In-Zn-O in the amorphous phase (In:Zn at. ratio 1:2), Zn atom (bonded to 4 O; 2.91 Å from the defect) at an O vacancy with one H 3.9 Å away (charge -1; as H on metal; the missing O was bonded to 1 In and 3 Zn; the metals nearest to the vacant site are In at 1.7 Å, Zn at 1.8 Å, In at 2.4 Å, In at 2.5 Å and Zn at 3.2 Å); HSE06 on r2SCAN geometries (remark: such values missed their lab check; a learned potential made the glass; it may ionize in a larger cell; metals trap two of the electrons, and in HSE06 such forms are almost never as stable as charge +1; includes a lasting rearrangement of the glass); QCC C_Q for Zn-67 18.7 MHz
Al(CH3)2Cl on the CH3-modified Al3Ta(110) slab (aluminum termination, initial CH3 surface density 8.6 per nm²), 1.4 nm² cell; r2SCAN+rVV10//rev-vdW-DF2 (remark: the same calculation in rev-vdW-DF2 missed its lab check on clean surfaces; the layer has a lower arrangement that the search missed; it binds differently on the clean surface); change in adsorption energy relative to the clean surface (positive = weaker binding) 1.08 eV
aqueous-phase scission of the Si-C linkage by HF2⁻ in the Si(OH)3-CH3 cluster representing an organosilicate low-κ dielectric, 2 further explicit waters, etchant at 1 mol/L, associative path; r2SCAN-D4/SMD//B3LYP-D4 (remark: this method missed its lab check; the change with temperature is unreliable); log10 k (Eyring, per bond, k in s⁻¹, 80 °C, 1 M etchant) -9.0
hexagonal lanthana, F at the O position next to the O vacancy, charge -3, spin 1, on the O site with 6 La at a mean 2.73 Å and the O site with 4 La at a mean 2.39 Å, about C1 symmetry, nucleus: La with 6 O at 2.31 to 2.72 Å and 1 F at 2.95 Å, 3.83 Å from the atom with the most spin; HSE06 (remark: hardly checked against measurements for such a metal; the ground state is unsure; the orbital term is left out, and may be large; the isotropic part lacks core polarization); principal ¹³⁹La hyperfine coupling of smallest magnitude 103 MHz; intermediate-magnitude principal value of the ¹³⁹La hyperfine tensor 103 MHz; principal ¹³⁹La hyperfine coupling of largest magnitude 140 MHz
InGaZnO4 (P2/m), Li on Zn's site next to interstitial F, Ga and Zn ordered in rows, charge -1, spin 1/2, about C1 symmetry, nucleus: In with 6 O at 2.14 to 2.23 Å, 5.04 Å from the atom with the most spin; PBEsol on HSE06 geometries; local spin population from Voronoi analysis 0.000 electrons
Ti60W15N25 (amorphous), melt-quenched; PBEsol (remark: a learned potential made the glass); minimum W–W interatomic distance 2.48 Å; shortest W–N nearest-neighbor distance 1.96 Å; shortest W–Ti nearest-neighbor distance 2.42 Å; minimum N–N interatomic distance 2.53 Å; shortest N–Ti nearest-neighbor distance 1.92 Å; minimum Ti–Ti interatomic distance 2.47 Å
non-crystalline Na2Si2O5, reaction Na-O + HF → Na-F + H-O of one molecule with one Na-O bond, at one 2.23 Å bond picked as typical, with the attacked Na bonded to 5 O, and the leaving O to 1 Si and 3 Na at angles of 97°, 97° and 134° to the bond; r2SCAN on r2SCAN+rVV10 geometries (remark: the same calculation in r2SCAN+rVV10 missed its lab check on reaction energies; a learned potential made the glass; other bonds change too; the search is unsure in glasses with a metal; the molecule falls apart with no barrier; the attacked bond doesn't fully break); net reaction energy E_rxn (reference: molecule in vacuum and empty glass matrix, negative values favorable) -0.87 eV
monoclinic zirconium dioxide (P2_1/c), Mg at the Zr position next to Nb at the Zr position, in its lowest form at each charge; HSE06 (remark: the pair may not be bound; the supercell may bias an open shell's anisotropy; not checked against measurements); defect level E(-2/-3) − E_v, hydrostatic strain with ΔV/V₀ = -1.5% 4.976 eV; defect level E(-2/-3) − E_v, hydrostatic strain with ΔV/V₀ = +1.5% 4.821 eV; thermodynamic transition level ε(-2/-3) relative to the valence band maximum under -2% biaxial strain in the (001) plane 5.138 eV; thermodynamic transition level ε(-2/-3) relative to the valence band maximum under +2% biaxial strain in the (001) plane 4.708 eV; (-2/-3) charge transition level above the VBM at -1% strain under uniaxial stress along [100] 4.953 eV; (-2/-3) charge transition level above the VBM at +1% strain under uniaxial stress along [100] 4.831 eV
gas-phase ligand exchange PtH(CH3)(cod) + BH3 → PtH2(cod) + BH2CH3, cod: 1,5-cyclooctadiene; transition-state theory with Eckart tunneling on PW6B95-D3(BJ)//ωB97X-D3(BJ) (remark: not checked against measurements; overstated, as the saddle lies below the reactants); log10 k_HPL at 100 °C (k in cm³/molecule/s) -11.4; log10 k_HPL at 200 °C (k in cm³/molecule/s) -11.9; log10 k_HPL at 300 °C (k in cm³/molecule/s) -12.2; log10 k_HPL at 400 °C (k in cm³/molecule/s) -12.4
a-HfO2 on a-InGaZnO4, Ga atom (bonded to 5 O at 1.85 to 2.20 Å; 3.3 Å from the defect's centre; 4.1 Å into the amorphous InGaZnO4 from the interface) at interstitial H (charge +1; 6.8 Å into the amorphous InGaZnO4 from the interface) in a stack; HSE06 ΔSCF (remark: atoms' shifts narrowly missed their lab check; one small model of the interface); Ga 2p binding energy shift with respect to the same atom without the defect 0.50 eV
layered hexagonal polymorph of AlN (kept unbuckled) containing 2.08% hafnium in its cation sublattice and 2.08% carbon in its anion sublattice, stress-free, one quasi-random Al47HfCN47 cell; LDA (remark: not checked against measurements); a-axis lattice parameter 3.287 Å; lattice parameter c 4.127 Å
Nb4N3 (I4/mmm), interstitial O, most stable site, O takes a site of N and pushes that atom out, O next to 6 Nb, host N displaced off the lattice sites; r2SCAN (remark: rough, from a coarse k-mesh); V_rel 4.0 Å3
cubic LiAl (lithium aluminide) (Fd-3m), rearranged defect that replaces one Al with N; r2SCAN; Δr(N, nearest ideal Al site) 1.56 Å
an extra Cl atom in amorphous Ti37Al27C36, mean over cells, most stable site half filled in equilibrium with ideal Cl2 gas; r2SCAN (remark: not checked against measurements; a site's energy may be too low, if the glass itself settled; a most stable site has a host atom moved to another place, and a lower one may have been missed; the glass itself settled at a site, which makes this unsure; a learned potential made the glass); log10 gas pressure (bar, 25 °C) -22.1; log10 gas pressure (bar, 100 °C) -15.8; log10 gas pressure (bar, 400 °C) -4.8
bare MgO(100), C atom (bonded to 3 H and N; one of 2 alike) of intact adsorbed SiH3(NMe2), coverage 0.71 per nm²; r2SCAN+rVV10; length of the shortest carbon–hydrogen bond 1.09 Å; longest C–H bond length 1.10 Å; r(C-N) 1.46 Å; height z (z = 0 at the top heavy atom of the adsorbate-free surface) 3.0 Å
short-circuited metal-ferroelectric-metal capacitor with (001)-oriented Pca21 ZrO2 and IrAl(110) electrodes, 8 cation planes thick, CsCl-type IrAl strained to fit the film, abrupt single-domain model, polarization counted from cubic fluorite, polarized from bottom to top, with one O moved from the film's outermost layer into the electrode at the top interface, one per 80 Å², neutral cell; RPBE on r2SCAN+rVV10 geometries (remark: the same calculation in r2SCAN+rVV10 missed its lab check); E(O moved into electrode) − E(O on its original site) 3.59 eV
clean AlN(10-10) surface, C atom (bonded to 2 F and C) of intact adsorbed hexafluorobutadiene, coverage 1.08 per nm²; r2SCAN ΔSCF on r2SCAN+rVV10 geometries (remark: not checked against measurements; at best metastable, as a reacted form is lower); initial-state contribution to the C 1s core-level shift relative to C bonded to 2 F and C in gas-phase C4F6 -0.06 eV
added carbon atom in amorphous Ta4N5, in one cell, at the highest saddle of the easiest endless path, with nearby atoms N 1.50, Ta 2.02, Ta 2.06, Ta 2.37 Å away, without zero-point energy; RPBE on rescaled r2SCAN geometries (remark: not checked against measurements; a most stable site has a host atom moved to another place, and a lower one may have been missed; an unconverged hop may be higher; for H in metallic glasses such barriers are mostly above the measured ones; a learned potential made the glass); diffusion barrier 3.91 eV
diamond-cubic Ge (Fd-3m), Au on Ge's site, at the measured lattice, charge 0, spin 1/2, about Cs symmetry, nucleus: Ge with 4 Ge at 2.45 to 2.49 Å, 4.55 Å from the atom with the most spin, mean of 2 alike; r2SCAN on HSE06 geometries (remark: sensitive to the k-mesh); local spin population from Voronoi analysis 0.015 electrons
Ru substituting for Co at the B20 CoSi(001)/O-terminated α-quartz SiO2(0001) coincidence interface, one solute atom per 1.54 nm², matched at 8:7 surface cells, rotated by 0°, SiO2 strained by 2.9% and 1.8%; r2SCAN (remark: not checked against measurements; an idealized interface, with no sites tried inside the SiO2; the partner has distorted; r2SCAN probably overstates its magnetism; the host has moments that may be an artifact; the interface was relaxed in a higher electronic state); impurity segregation energy at the most favourable site with respect to a substitutional lattice site in bulk CoSi (negative = exothermic) -0.72 eV
reaction Ir(acac)(CO)2* → Ir(CO)2* + acac* on Ir(211) precovered with 1.6 acac per nm², 1.82 nm² cell, acac: acetylacetonate; rev-vdW-DF2 (remark: the layer has a lower arrangement that the search missed; the barrier may be too high, as the path starts above the reactants' lowest state; the layer rearranges into a higher form than its reference, and a lower one may exist; the search may have missed a lower arrangement of the layer); Ir–O distance in the transition state, breaking bond 2.54 Å; absolute value of the transition-state imaginary frequency, frozen slab 45 cm⁻¹; q_ads(TS), net Bader charge -0.55 e; ZPE correction to the forward barrier -0.01 eV
low-cristobalite SiO2(101) carrying 4.9 single silanol (≡Si–OH) sites per nm², etch step (*O)3SiF + HF(g) + H2O(g) → (*O)2SiF2 + *OH + H2O(g) (HF breaking the Si-O back bond, with H2O as the proton's relay; biaxially strained by -4%), 1.50 nm² cell; transition-state theory on HSE06-D3(BJ)//r2SCAN+rVV10 with a CCSD(T) cluster correction (remark: r2SCAN+rVV10 missed its lab check on barriers); log10 of the elementary-step rate constant in s⁻¹ from the adsorbed state at T = 25 °C -13.9; log10 of the elementary-step rate constant in s⁻¹ from the adsorbed state at T = 250 °C -2.9; log10 of the elementary-step rate constant in s⁻¹ from the adsorbed state at T = 600 °C 3.0
Pca21 HfO2 with N replacing 1.56% of the anions and F replacing 1.56% of the anions, stress-free, Hf32O62NF cell, lowest unconstrained path found for polarization reversal in 32 formula units; LDA (remark: not checked against measurements); polarization reversal barrier 57.5 meV per formula unit
BAs:Ge (F-43m, [Ge] = 1.1×10²¹ cm⁻³, 3.12% of the As sublattice), periodic array of neutral dopants, at the undoped r2SCAN lattice, no spin-orbit coupling; HSE06 on r2SCAN geometries (remark: this method missed its lab check); hole conductivity effective mass 0.354 m_e; bare plasma energy 2.11 eV